Computed values

LDA gives Ti2VSi3(010) in Amm2 (t_film = 3.7 Å) a magnetization M of 0.00 μB per atom.

r2SCAN+D3(BJ) predicts that a nanosheet of ZrSnS2Se2 in Pmn21 (3-layer-thick film) has a calculated minimum direct band gap of 1.051 eV.

PBEsol gives Fe5Pt4Pd in P4/mmm a density of states N(E) averaged over approximately E_F ± 0.2 eV of 0.645 states/eV per atom, a spin polarisation of the electronic states near the Fermi level of -38.66 %, a Voigt–Reuss–Hill shear modulus of 108.2 GPa, an isotropic Young's modulus in the Voigt–Reuss–Hill (VRH) scheme of 279.9 GPa, an elastic tensor component C11 of 420.7 GPa and an elastic tensor component C12 of 88.17 GPa.

r2SCAN gives ScHfSn(100) in P4/nmm (t_film = 10.5 Å) an electron work function of 3.78 eV.